DFT results

tetragonal KNa4CuO2Se (space group P4/mmm), -1.5% axial strain in the [001] direction
functional: DFT-r2SCAN
average strain perpendicular to the loading direction: 0.317 %

YBiO2I2 (space group P4mm), +1% biaxial strain in the (001) plane
functional: DD-PBE0
computed lowest direct band-gap energy E_dir: 3.235 eV

monoclinic Sn3S2BrCl (space group Cm)
functional: DFT-PBEsol
remark: doubtful
total (electronic + ionic) dielectric constant: 69

tetragonal AcAgOSe (space group P4/nmm), under biaxial strain of +1% in the (110) plane
functional: DFT-PBEsol
remark: without LO-TO splitting
maximum zone-center phonon frequency (no LO-TO splitting): 415 1/cm

NbMoN (space group P31m)
functional: MACE-MPA-0 (machine-learned potential)
E_form: -0.6 eV per atom

rhombohedral In5Al2Sb7 (space group R3m)
functional: DFT-r2SCAN
lowest Γ-point phonon frequency excluding acoustic modes (imaginary reported as negative): 22.20 1/cm
κl,avg (300 K): 11.45 W/(m K)
lattice contribution to the thermal conductivity normal to the c axis at 300 K: 12.81 W/(m K)
lattice thermal conductivity κL along c at 300 K: 8.727 W/(m K)
isotropic average of the lattice thermal conductivity tensor at 300 K in the absence of isotopic disorder: 11.54 W/(m K)

rhombohedral CaAgSI (space group R-3m)
functional: r²SCAN+D3(BJ)
remark: without LO-TO splitting
maximum zone-center phonon frequency (no LO-TO splitting): 290 1/cm

monoclinic Ga5N2PSbAs (space group Cm)
functional: DFT-r2SCAN
remark: without LO-TO splitting
maximum zone-center phonon frequency (no LO-TO splitting): 556 1/cm

triclinic BaBS3 (space group P1)
functional: mBEEF
remark: doubtful
direction-averaged hole mass mh (harmonic mean): 2.037 m_e

monoclinic Ba2LaZrO6 (space group C2/m), at 12 GPa
functional: DFT-r2SCAN
lowest Γ-point phonon frequency excluding acoustic modes (imaginary reported as negative): 78.06 1/cm

hexagonal VIrNi (space group P6_3/mmc)
functional: DFT-r2SCAN
lowest Γ-point phonon frequency excluding acoustic modes (imaginary reported as negative): 62.43 1/cm

InSn (space group Fddd)
functional: DFT-HSE06
density of electronic states g(E) within roughly 0.4 eV on either side of the Fermi level: 0.442 states/eV per atom